First-principles data

r²SCAN + SOC predicts that trigonal TiMnPt₂Ga₂ (space group P-3m1) has a Pt orbital magnetic moment (spin quantization axis along a) of 0.008 μ_B and a Ga orbital magnetic moment (spin quantization axis along a) of 0.000 μ_B.

r²SCAN + SOC gives orthorhombic Ni₂Pt (space group Pnma) a Pt orbital magnetic moment (spin quantization axis along a) of 0.112 μ_B and a platinum orbital moment m_orb for S ∥ c of 0.104 μ_B.

r²SCAN + SOC predicts that monoclinic FePd₃Au (space group C2/c) has an orbital contribution to the Fe magnetic moment with spins oriented along [1 0 0.86] of 0.063 μ_B, an orbital contribution to the Au magnetic moment with spins oriented along [1 0 0.86] of 0.024 μ_B and a μ_orb of Fe (spins ∥ b) of 0.055 μ_B.

r²SCAN + SOC predicts that MnNi4Pt (space group Cmmm) has a μ_orb of Mn (spins ∥ b) of 0.028 μ_B, a μ_orb of Pt (spins ∥ b) of 0.034 μ_B, a Mn orbital magnetic moment (spin quantization axis along a) of 0.023 μ_B and a Pt orbital magnetic moment (spin quantization axis along a) of 0.073 μ_B.

r²SCAN + SOC gives tetragonal Zr₄Fe (space group I4/m) an iron orbital moment m_orb for S ∥ c of 0.029 μ_B, a Zr orbital magnetic moment (spin quantization axis along a) of -0.010 μ_B and a Fe orbital magnetic moment (spin quantization axis along a) of 0.029 μ_B.

r²SCAN + SOC gives hexagonal LuMn₆Ge₆ (space group P6/mmm) a manganese orbital moment m_orb for S ∥ c of 0.022 μ_B and a Mn orbital magnetic moment (spin quantization axis along a) of 0.019 μ_B.

r²SCAN + SOC gives rhombohedral NaCa₃RuO₆ (space group R-3c) a ruthenium orbital moment m_orb for S ∥ c of -0.013 μ_B and a Ru orbital magnetic moment (spin quantization axis along a) of -0.010 μ_B.

r²SCAN + SOC gives monoclinic VMoPt₆ (space group C2/m) an orbital contribution to the V magnetic moment with spins oriented along [−0.16 1 0.16] of 0.058 μ_B and an orbital contribution to the V magnetic moment with spins oriented along [1 0.43 0.77] of 0.065 μ_B.

r²SCAN + SOC gives orthorhombic ScVRu (space group Cmcm) an orbital contribution to the V magnetic moment with spins oriented along [1 −0.11 0] of -0.016 μ_B, an orbital contribution to the Ru magnetic moment with spins oriented along [1 −0.11 0] of 0.004 μ_B, an orbital contribution to the V magnetic moment with spins oriented along [1 0.47 0] of -0.011 μ_B and an orbital contribution to the Ru magnetic moment with spins oriented along [1 0.47 0] of -0.001 μ_B.

r²SCAN + SOC gives hexagonal Hf₃Mn₃Ge₂Si (space group P-62m) a hafnium orbital moment m_orb for S ∥ c of -0.039 μ_B, a manganese orbital moment m_orb for S ∥ c of 0.019 μ_B, a germanium orbital moment m_orb for S ∥ c of -0.002 μ_B, a silicon orbital moment m_orb for S ∥ c of -0.001 μ_B, a Hf orbital magnetic moment (spin quantization axis along a) of -0.033 μ_B and a Mn orbital magnetic moment (spin quantization axis along a) of 0.018 μ_B.

r²SCAN + SOC gives tetragonal RaMnSbF (space group P4/nmm) a manganese orbital moment m_orb for S ∥ c of 0.033 μ_B and a Mn orbital magnetic moment (spin quantization axis along a) of 0.023 μ_B.

r²SCAN + SOC gives orthorhombic YCo₂AsN (space group Cmcm) a cobalt orbital moment m_orb for S ∥ c of 0.055 μ_B and a nitrogen orbital moment m_orb for S ∥ c of 0.003 μ_B.

r²SCAN + SOC gives monoclinic CaMn₂O₆ (space group C2/m) an orbital contribution to the Mn magnetic moment with spins oriented along [0.04 0 1] of -0.014 μ_B and an orbital contribution to the Mn magnetic moment with spins oriented along [1 0 −0.02] of -0.014 μ_B.

r²SCAN + SOC predicts that MnFeNi6 (space group P4/mmm) has a manganese orbital moment m_orb for S ∥ c of 0.013 μ_B, an iron orbital moment m_orb for S ∥ c of 0.050 μ_B, a Mn orbital magnetic moment (spin quantization axis along a) of 0.014 μ_B and a Fe orbital magnetic moment (spin quantization axis along a) of 0.048 μ_B.

r²SCAN + SOC predicts that triclinic CrSn₂F₆ (space group P-1) has an orbital contribution to the Cr magnetic moment with spins oriented along [1 0.10 −0.86] of -0.033 μ_B and an orbital contribution to the Cr magnetic moment with spins oriented along [0.14 1 0.38] of -0.012 μ_B.

r²SCAN + SOC gives monoclinic MnCl₄ (space group P2/c) a m_orb(Mn) for M ∥ [2 0 −3] of 0.007 μ_B and a μ_orb of Mn (spins ∥ b) of 0.001 μ_B.

r²SCAN + SOC gives rhombohedral VFe₃Si₄ (space group R3) an orbital contribution to the Fe magnetic moment with spins oriented along [1 −0.71 −0.41] of 0.035 μ_B and an orbital contribution to the Fe magnetic moment with spins oriented along [1 0.92 0.40] of 0.034 μ_B.

r²SCAN + SOC predicts that monoclinic Mn₂VSe₆ (space group C2/m) has a m_orb(Mn) for M ∥ [2 0 −1] of 0.028 μ_B, a m_orb(V) for M ∥ [2 0 −1] of -0.033 μ_B and a μ_orb of Mn (spins ∥ b) of 0.028 μ_B.

r²SCAN + SOC predicts that tetragonal MnCoSb (space group P4/nmm) has a manganese orbital moment m_orb for S ∥ c of 0.024 μ_B, a Mn orbital magnetic moment (spin quantization axis along a) of 0.021 μ_B and a Sb orbital magnetic moment (spin quantization axis along a) of 0.007 μ_B.

r²SCAN + SOC gives SrMnF4 (space group Cmc21) an orbital contribution to the Mn magnetic moment with spins oriented along [1 −0.30 0] of 0.002 μ_B and a manganese orbital moment m_orb for S ∥ c of 0.002 μ_B.

r²SCAN + SOC gives monoclinic FeNi₄Pt₃ (space group C2/m) an orbital contribution to the Fe magnetic moment with spins oriented along [−0.69 0 1] of 0.059 μ_B and an orbital contribution to the Fe magnetic moment with spins oriented along [0.13 0 1] of 0.064 μ_B.

r²SCAN + SOC predicts that orthorhombic CrPd₂ (space group Immm) has an orbital contribution to the Cr magnetic moment with spins oriented along [1 −0.70 0] of 0.029 μ_B, an orbital contribution to the Pd magnetic moment with spins oriented along [1 −0.70 0] of 0.030 μ_B, an orbital contribution to the Cr magnetic moment with spins oriented along [1 0.78 0] of 0.015 μ_B and an orbital contribution to the Pd magnetic moment with spins oriented along [1 0.78 0] of -0.001 μ_B.

r²SCAN + SOC gives tetragonal La₂MnZnN (space group P4/mmm) a manganese orbital moment m_orb for S ∥ c of -0.004 μ_B and a Mn orbital magnetic moment (spin quantization axis along a) of 0.003 μ_B.

r²SCAN + SOC gives tetragonal GdYCu₂O₂S₂ (space group P4mm) a gadolinium orbital moment m_orb for S ∥ c of 0.017 μ_B and a Gd orbital magnetic moment (spin quantization axis along a) of 0.016 μ_B.